Calculated properties

Formula, Symmetry, Theory, Size of the longitudinal piezoelectric coefficient d along c [pC/N]
PbF₂ (lead fluoride), "Amm2, No. 38", "r2SCAN, for one domain at 0 K", 52.2
Ba₂CaBr₃Cl₃, "P-62m, No. 189", "r2SCAN+rVV10, for one domain at 0 K", 0.0